Simulation summary

Within r2SCAN meta-GGA, one impact of a neutral 5 eV Cl atom on bare monoclinic HfO2(-111) (incident along the normal, aimed at a point 0.1 Å from the highest Hf atom, on a line that passes 1.69 Å from O at the top and 0.10 Å from Hf 0.9 Å below the top, slab at 0 K, at the moment of the greatest force on the projectile) (remark: not checked against measurements; one trajectory, not a mean) is found to have a PE vs. resting slab + distant projectile of 3.99 eV.

Within r2SCAN meta-GGA, ruthenium impurity at the Σ5 (210)[001] symmetric tilt boundary in fcc copper (substitutional (Cu replaced), solute loading 7.0 atoms per nm²) is found to have a minimum Ru-Cu distance of 2.65 Å, a Bader charge of the Ru solute of -0.05 e and a change in grain boundary normal expansion with respect to the clean boundary of 0.08 Å.

Within PBE0-D3(BJ)//ωB97X-D3(BJ), the electron-induced heterolytic cleavage TiHF$_2$ → TiF$_2$⁺ + H⁻ in the gas phase (remark: not checked against measurements) is found to have a thermodynamic threshold (T = 0 K) of 9.96 eV.

the fragmentation Ta(NH)F(a) → TaF(a) + NH(a) on (10$\bar{1}$1)-oriented ε-TaN with nitrogen termination was studied in r²SCAN+rVV10//rev-vdW-DF2 (remark: this method puts whole depositions too far uphill), where its energy change of the surface reaction, each species adsorbed on its own equals 0.28 eV.

Within r²SCAN+rVV10, the reaction O-WF5* + ZnEt2 → O-WEtF4* + ZnEtF (ligand swap with a co-reactant; following O-H* + WF6 → O-WF5* + HF; the grafted W is bonded to one O of the surface) on α-cristobalite SiO2(101) with 4.9 single silanols per nm² (1.63 nm² cell) is found to have a TS distance between the W and C atoms that become bonded of 2.69 Å, a TS distance between the Zn and F atoms that become bonded of 3.19 Å, a transition-state interatomic distance of the C–Zn bond broken in the reaction of 2.05 Å, a transition-state interatomic distance of the W–F bond broken in the reaction of 1.94 Å and a lower limit of the transition-state imaginary frequency of 93 cm⁻¹.

3C-SiC (F-43m) with Sn on 6.25% of the Si sites (3.0×10²¹ cm⁻³) (periodic array of neutral dopants, at the undoped r2SCAN lattice, no spin-orbit coupling) was studied in HSE06 on r²SCAN geometries (remark: this method missed its lab check), where its theoretical change in the gap between the host-like VBM and CBM on doping equals 0.003 eV.

Fluorine at an interstitial site in α-BeO (net charge -1 per defect, number density 1 x 10^20/cm^3, scattering by free charge carriers excluded) was studied in r²SCAN + T-matrix and Boltzmann transport (remark: this method missed its lab check on dopants that give free carriers; the defect's scattering is probably a little low), where its in-plane (⊥ c) lattice thermal conductivity at 300 K equals 141 W/(m K) and its κ$_L$ ∥ c at 300 K equals 139 W/(m K).

Within PBEsol at r²SCAN's lattice, interstitial C in diamond cubic Si in Fd-3m (charge -1, Cs symmetry) is found to have an average C–Si bond length (3 bonds of the defect C, 64-site supercell, single k-point) of 1.794 Å.

one Sr atom on a perfect, vacancy-free 1T-PtSe$_2$ ML sheet (freestanding) (TS for passing through the sheet) was studied in r²SCAN+rVV10, where its energy cost of deforming the sheet equals 6.71 eV.

Within ωB97M-V//ωB97X-D3(BJ), gaseous Hf(OEt)⁺ (cation of: ethoxohafnium) is found to have a ground-state multiplicity of 1.

Within r²SCAN+rVV10, an O atom (bonded to C and Si, and to Ga of the surface) of intact adsorbed Si(OEt)4 on clean amorphous InGaZnO$_4$ (areal coverage of 0.86 per square nanometer) (remark: one small patch, and a learned potential made the glass; at best metastable, as a reacted form is lower) is found to have an O–C bond length of 1.44 Å, an O–Si bond length of 1.90 Å, a distance from adsorbate O to the bonded surface Ga atom of 1.90 Å and a vertical distance above the highest heavy atom of the adsorbate-free surface of -0.1 Å.

Within ωB97M-V/C-PCM//B3LYP-D4, the aqueous cleavage of the Si-N bond of Si(OH)2-NH in the ring Si(OH)2NH(SiH2NH) (a cluster model of silicon nitride) by HF with H3O⁺ (microsolvated by 3 additional H2O, c(preassociated etchant) = 1 mol/L, associative path) (remark: this method missed its lab check; the change with temperature is unreliable; ωB97M-V's Si-N barriers are far below those from measured etch rates) is found to have a log10 of the Eyring rate constant per bond (s⁻¹) at 80 °C and 1 M preassociated etchant of 12.3.

Within PBE0-D3(BJ)/SMD//B3LYP-D4 with no outer waters, the aqueous conversion of [WO(C2H2O3)(OH)2(H2O)] (distorted octahedral, singlet, ligand bound by 1 alcohol O and 1 carboxyl O) to [WO2(C2H3O3)(OH)] (trigonal bipyramidal, singlet, ligand bound by 1 alcohol O and 1 carboxyl O, protonated at carboxyl O) (balanced by liquid water; ligand, in any protonation state: glycolate) (remark: not checked against measurements) is found to have a standard Gibbs energy difference (products − reactants) at 25 °C of 14.6 kJ mol⁻¹.

Within LAK, ScAuAl in P$\bar{6}$2c (at the r2SCAN equilibrium geometry) is found to have a ⟨v$_F$⟩ of 4.64 ×10⁵ m/s.

Within PBE0-D3(BJ)//ωB97X-D3(BJ), gaseous RuMe2⁺ (quartet, cation of: dimethylruthenium) (remark: the doublet is spin-contaminated, so the true gap may differ much) is found to have an E$_{el}$(doublet) − E$_{el}$(quartet) of 0.52 eV.

the gas-phase reaction SnCl3(NEt2) → SnHCl3 + EtN=CHMe was studied in CCSD(T)//PBE0-D3(BJ) (remark: not checked against measurements), where its one-step enthalpy of the transition state relative to the reactants at 298 K equals 226.7 kJ mol⁻¹.